First-principles data

compound, space group, case, theory, remark, result
Cu_i in amorphous Ni50Ta50, -, "inserted into the largest voids, then relaxed, average over sites", r²SCAN, not checked against measurements; a learned potential made the glass, solution energy with respect to elemental bulk Cu 0.71 eV
"dissociative (e,2e) reaction of gas-phase AlS yielding Al⁺ and atomic S", -, -, ωB97M-V//ωB97X-D3(BJ), not checked against measurements, thermodynamic threshold energy at 0 K 9.82 eV
"isolated C_ad on θ-TaN(0001) (clean, Ta termination)", -, -, RPBE, the same calculation in r2SCAN+rVV10 missed its lab check on barriers, activation energy for adatom hopping along the easiest direction 0.548 eV
cyclo[CH(SiCl)CHCHCHCH] adsorbed on Si-terminated CoSi2(111), -, -, rev-vdW-DF2, this method missed its lab check, "formation energy ΔEf with respect to gaseous HCl, SiH4, CH4 and H2 3.92 eV"
"CH2NH/C54-TiSi2(131) (Si/Ti-terminated, axis convention a < b < c)", -, -, optB88-vdW//rev-vdW-DF2, the same calculation in rev-vdW-DF2 missed its lab check, "Ead (negative = bound) -2.23 eV; formation energy taking CH4(g), NH3(g) and H2(g) as reference states 0.11 eV"
low-density amorphous InGaZnO4 (4.75 g/cm³), -, "Zn atom (bonded to 4 O; 2.77 Å from the defect) at interstitial H (charge -1; as H on metal; nearest metals In at 1.8 Å, Ga at 2.7 Å, Zn at 2.8 Å, Ga at 3.1 Å and In at 3.3 Å)", r²SCAN, "not checked against measurements; a learned potential made the glass; usually not the lowest form at this charge; without the cell's charged background, about 0.2 eV higher per unit of positive charge; with the core hole its sign may differ", "ΔEB(Zn 1s, initial state) with respect to the pristine-film Zn average 0.39 eV; defect-induced initial-state shift in the Zn 1s binding energy of the same atom -0.03 eV"
gas-phase electron-impact dissociative ionization e + Si2H6 → SiH3⁺ + SiH3 + 2e, -, -, B2GP-PLYP-D3(BJ)//ωB97X-D3(BJ), not checked against measurements, thermodynamic threshold energy at 0 K 11.22 eV
ZrO2 glass, -, "one Ne atom, most favorable site in one cell, center to nearest glass atom 2.18 Å before insertion, shortest contact after insertion 2.39 Å for Ne–O, no thermal motion", r2SCAN+rVV10, a learned potential made the glass, Bader charge on Ne -0.06 e; maximum displacement magnitude among the glass matrix atoms 0.22 angstrom; strain energy of the glass network 0.13 eV
bixbyite indium oxide, -, "(W_In–C_O) defect complex, charge state +1, C1 symmetry", HSE06 at r2SCAN's lattice, -, C-W bond distance at the defect site 1.815 angstrom
amorphous phase of In-Ga-Zn-O with 2:1:3 cation stoichiometry, -, "Ga atom (with a share of the trapped electrons; neighbours O at 1.88, 1.94, 1.95 and 2.14 Å; nearest metal In at 2.80 Å; 1.66 Å from the defect) at an O vacancy (charge 0; the missing O was bonded to 1 In, 1 Ga and 2 Zn; nearest metals Ga at 1.7 Å, In at 1.9 Å, Zn at 2.0 Å, Zn at 2.6 Å and Ga at 2.8 Å)", LAK ΔSCF on r2SCAN geometries, not checked against measurements; a learned potential made the glass; it may ionize in a larger cell, Ga 2p BE shift vs. mean Ga BE of the defect-free film -0.61 eV
SiCH3* + H* → CH4* + Si* on Co(0001), -, -, rev-vdW-DF2, this method missed its lab check, activation barrier from reactants adsorbed at infinite separation 2.20 eV
amorphous HfO2 surface with OH at an areal density of 6.7 nm⁻², -, "N atom (bonded to N, and to Hf of the surface) of intact adsorbed N2O, areal coverage of 0.84 per square nanometer", HSE06 ΔSCF on r2SCAN+rVV10 geometries, "its lab check passed, but had no case like this; one small patch, and a learned potential made the glass; less sure, as electrons probably drifted into a level that the hole pulls down", N 1s XPS peak position on a binding-energy scale zeroed at the adsorbate-free surface's vacuum level and calibrated with one measured line 407.05 eV
"the aqueous conversion of [Cu(C3H4N2)(H2O)3]⁺ (roughly seesaw, singlet, ligand bound by 1 ring N, protonated at ring N) to [Cu(C3H4N2)(H2O)]⁺ (linear, singlet, ligand bound by 1 ring N, protonated at ring N)", -, "balanced by liquid water; ligand, in any protonation state: pyrazole", r2SCAN-D4/SMD//B3LYP-D4 with no outer waters, not checked against measurements, ΔG⦵ at 25 °C -1.5 kJ mol⁻¹
the aqueous cleavage of the Y-O bond of YCl2(H2O)-OY(OH)2(H2O) (a cluster model of Y2O3) by HF2⁻, -, "3 further explicit waters, etchant at 1 mol/L, a path on which the metal first binds the new group", LC-ωPBE-D3(BJ)/SMD//B3LYP-D4, "this method missed its lab check; includes the metal's uptake of water; the metal may hold too few waters; forms with a further bridge, which can be much lower, were left out", "third-intermediate free energy relative to infinitely separated reactants (non-water ligand added to the metal, bond still intact, T = 25 °C) -124.0 kJ mol⁻¹; Gibbs free energy of the fourth transition state (Y-O bond cleavage) relative to the separated reactants at 25 °C -109.9 kJ mol⁻¹; G(product complex) − G(separated reactants) at 25 °C -113.8 kJ mol⁻¹"
"stepped (000-1) surface of 4H-SiC (bilayer step height), all other surface sites capped by H", -, "reaction Cl* + H* → HCl(g) (recombinative desorption) at two neighbouring atoms of a step's edge (Si-Cl and Si-H), surface cell area 2.62 nm²", ωB97M-V//r2SCAN+rVV10, r2SCAN+rVV10 missed its lab check on barriers; a spin crossing wasn't calculated; no saddle was found, activation barrier 4.63 eV
RhAl(110) slab with one Si atom substituted at the Rh site 0.2 Å below its Al/Rh-terminated surface, -, -, r2SCAN+rVV10 on rescaled rev-vdW-DF2 geometries, the same calculation in rev-vdW-DF2 missed its lab check on pure metals, "substitutional energy of Si at the Rh site (μ_Si and μ_Rh from the pure solids) 1.66 eV; seg. energy (ref. like site at depth 4.3 Å, negative favors this site) -2.09 eV"
amorphous phase of In-Ga-Zn-O with 1:3:6 cation stoichiometry, -, "O atom (bonded to 2 Ga and 2 Zn; to 2 Ga and 1 Zn without the defect; 3.43 Å from the defect) at an O vacancy (charge +2; the missing O was bonded to 1 Ga and 3 Zn; nearest metals Zn at 2.0 Å, Zn at 2.5 Å, Zn at 2.7 Å, Ga at 2.8 Å and Ga at 3.1 Å)", HSE06 on r2SCAN geometries, such values missed their lab check; a learned potential made the glass; includes a lasting rearrangement of the glass, ¹⁷O quadrupolar coupling constant C_Q 3.80 MHz
NiCl2 adsorbate on the Al/Ni-terminated NiAl(110) facet, -, -, rev-vdW-DF2, -, zero-point energy change on adsorption (ΔZPE) 0.02 eV; net atoms-in-molecules (AIM) charge of the adsorbate -1.13 e; work function change upon adsorption at one adsorbate per 0.94 nm² 0.21 eV; upper end of the adsorbate's harmonic vibrational spectrum 349 cm^-1
polar orthorhombic (Pca21) ZrO2 with Fe on 12.5% of the cation sites and compensating vacancies on 3.12% of the O sites, -, "stress-free, one quasi-random Zr28Fe4O62 cell, single domain, axis 1 the long one and 3 along the polarization as counted from fluorite", HSE, not checked against measurements; the polar phase is strongly distorted, stiffness matrix element C44 69 GPa; stiffness matrix element C55 49 GPa; stiffness matrix element C66 78 GPa
gaseous Ta(NtBu)(NMe2)3⁺, -, "doublet, cation of: (tert-butylimido)tris(dimethylamido)tantalum", ωB97X-D3(BJ), -, shortest Ta–N bond length (central atom to ligand) 1.871 angstrom; longest centre–ligand distance r_max(Ta–N) 1.975 angstrom; θ_min(N–Ta–N) 101 deg; largest nitrogen–tantalum–nitrogen bond angle 115 deg
Si(001)-(2×1) surface covered with adsorbed hydrogen, -, "band of the bend of GeH bonded to two Si (mixed with the bend of H bonded to Ge and Si; the higher in wavenumber of 2 such; one mode per cell) at the reacting site after the step H* + H* → H2(g) (with both atoms from the first of two neighbouring top atoms that aren't dimerised (SiH-H and GeH-H); each site atom also has an outer H), 2.4 nm² supercell", r2SCAN+rVV10, the product may have lower forms, contribution of the assigned motion to the band 74 %
HfSb2, Pnnm, "r2SCAN structure, axes c < a < b", r2SCAN + spin-orbit coupling + Boltzmann transport with a constant mean free path, not checked against measurements, "Δρ⊥/ρ0 (orbital, averaged over three axes, Bλ = 100 T·nm) 3.2 %; Δρ⊥/ρ0 (orbital, averaged over three axes, Bλ = 1000 T·nm) 100 %; ordinary (orbital) longitudinal magnetoresistance averaged over three axes at a field–mean-free-path product of 100 T nm 0.77 %; ordinary (orbital) longitudinal magnetoresistance averaged over three axes at a field–mean-free-path product of 1000 T nm 8.3 %"
O interstitial in amorphous Ga-Zn-O (Ga:Zn = 1:5), -, "net charge -1, O-Zn bond distances: 1.95/1.95/2.02 Å", r²SCAN, a learned potential made the glass; a lower form of another sort isn't counted; the holes would rather be in the valence band, AIM charge q(O) of that atom -0.96 e
"layered hexagonal ZnO doped with 16.7 cat% Mg, held flat", -, "zero stress, one Zn40Mg8O48 special quasirandom structure (SQS)", r²SCAN, not checked against measurements, E − Ewz 87.5 meV per formula unit
the gas-phase ion-pair formation e⁻ + MnI(CO)5 → Mn(CO)5⁺ + I⁻ + e⁻, -, -, B2GP-PLYP-D3(BJ)//ωB97X-D3(BJ), not checked against measurements, thermodynamic threshold energy at 0 K 7.34 eV
gaseous GeOF2, -, name: difluorooxogermanium, ωB97M-V//ωB97X-D3(BJ), -, "O 2p contribution to the hole orbital after ionisation without geometry relaxation 90 %; Ge 4p contribution to the hole orbital after ionisation without geometry relaxation 5 %; r_rms (ionized orbital, vertical ionization) 1.0 angstrom"
gas-phase dissociative ionization e⁻ + SiMe3(NMe2) → SiMe3 + NMe2⁺ + 2 e⁻, -, -, B2GP-PLYP-D3(BJ)//ωB97X-D3(BJ), "not checked against measurements; a ground state's spin is unsure; the ion is taken intact, though it has a lower isomer", thermodynamic threshold energy at 0 K 12.85 eV
selenium at the Σ5 (310)[001] symmetric tilt grain boundary in fcc copper, -, one segregated atom for every 0.81 nm² of boundary, r²SCAN, only its sign was checked against measurements, "Rice-Wang change in work of separation per solute atom, solute at its most stable site on either fracture surface (negative if embrittling) -1.97 eV; change in work of separation per unit area (solute at its most stable site on either fracture surface) -0.39 J/m2"
"single Au atom on free-standing monolayer 1H-MoSe2 with a V_MoSe3 vacancy complex (one Mo and three neighbouring Se, cut from the upper face)", -, -, RPBE on r2SCAN+rVV10 geometries, not checked against measurements; leaving the opening costs more, penetration barrier through the sheet from the most stable site 0.53 eV
a-SiO2 slab with 4.1 surface OH per nm², -, "MoF6 adsorbed on a full inhibitor layer of ethanol (bound by EtOH + OH* → C2H5O* + H2O; 3.4 per nm²), 1.45 nm² periodic slab, gas held at 10 Pa", transition-state theory on rev-vdW-DF2//r2SCAN+rVV10, not checked against measurements; one patch of a glass that a learned potential made; the slab has a lower form; with estimated vibrations, "log10 θ_mol,eq (fractional, non-reactive) at 400 °C -10.0"
the reaction CH3C(CH2)CHC(CH3)CH2O* + O* → CH3C(CH)CHC(CH3)CH2O* + OH* on Ru(10-11), -, -, RPBE//rev-vdW-DF2, -, activation barrier from reactants adsorbed at infinite separation 1.31 eV
pair of neutral Cs and Re atoms in vacuum, -, "lowest-lying state found, rV(r)/(Z_1Z_2) in atomic units", scalar-relativistic r2SCAN, "not checked against measurements; lacks spin-orbit coupling, which matters here", screening function at r = 2 Å 0.000150; screening function at r = 2.2 Å 7.3e-05; screening function at r = 2.4 Å 2.65e-05; screening function at r = 2.6 Å -9.65e-07; screening function at r = 2.8 Å -1.92e-05; screening function at r = 3 Å -3.03e-05